Calculated properties

ordered In0.2Al0.4Ga0.4P0.2As0.8 in Cm, monoclinic / GGA-PBEsol / volume 23.2 Å³ per atom
ScPd6Sb in P4/mmm / PET-OMAD-S (machine-learned potential) / compression modulus 160 GPa
PtRh2V3 in P4/mmm, tetragonal / HSE12s / electronic density of states near the Fermi level (within about 0.2 eV) 0.712 states/eV per atom
CNV4 in P-3m1, trigonal, at the lattice parameters of Ta4CN / r2SCAN+SOC / electronic density of states near the Fermi level (within about 0.2 eV) 0.784 states/eV per atom
LaPdGaSi in R3m / GGA-PBEsol / lowest zone-center optical phonon frequency (negative if imaginary) 113.9 cm⁻¹ / basal-plane resistivity due to electron-phonon scattering at room temperature 25.09 uOhm cm / c-axis ρe-ph at room temperature 47.73 uOhm cm / electron-phonon coupling strength λ 0.446 / electron MFP at room temperature 5.879 nm
bromargyrite (AgBr) / HSE06+BSE / RI at 589 nm (incl. excitons) 2.498; vs measured: refractive index 2.2 (infrared)
BiCsF6Zn in P312, trigonal, (10-10) in-plane biaxial strain of -1% / GGA-PBEsol / volume 20.6 Å³ per atom
C3PbSi3Sn in Pm, monoclinic, (001) in-plane biaxial strain of +1% / r²SCAN / volume 16.2 Å³ per atom